According to optB88-vdW//rev-vdW-DF2, the reaction HCl* → Cl* + H* on Si-terminated IrSi(011) (axes b < a < c) precovered with 10.2 P per nm² (1.57 nm² cell) (remark: the same calculation in rev-vdW-DF2 missed its lab check on clean surfaces' barriers; the surface itself rearranges; the layer rearranges into a higher form than its reference, and a lower one may exist; an adsorbed state may be short-lived) has a reverse activation barrier from the separately adsorbed products of 0.75 eV.
At the RPBE//rev-vdW-DF2 level, the reaction H2* → 2 H* on Al/Co-terminated CoAl(110) precovered with 14.3 Al per nm² (surface cell area 0.91 nm²) shows a reverse activation barrier from the separately adsorbed products of 1.70 eV and an energy of the activated complex relative to the reactant in the gas phase of 0.70 eV.